Simulation summary

## BaNdCo₂O₅ (P4/mmm, no. 123)
r2SCAN+U results
mean Bader atomic volume of barium: 21.7 Å³
mean Bader atomic volume of neodymium: 15.4 Å³
mean Bader atomic volume of cobalt: 9.5 Å³
mean Bader atomic volume of oxygen: 12.4 Å³

## FeNiPd (I4mm, no. 107)
r2SCAN meta-GGA results
nearest-neighbour bond length d(Fe–Ni): 2.48 Å
nearest-neighbour bond length d(Ni–Pd): 2.65 Å

## Ca₂YScS₄ (P2/m, no. 10)
r2SCAN meta-GGA results
absorption cross section per unit volume of a small sphere in water from 400 to 700 nm: 18 μm²/μm³
absorption cross section per unit volume of a small sphere in water from 700 to 1350 nm: 29 μm²/μm³

## TiCr2Co9 (R3m)
r2SCAN meta-GGA results
K0: 170 GPa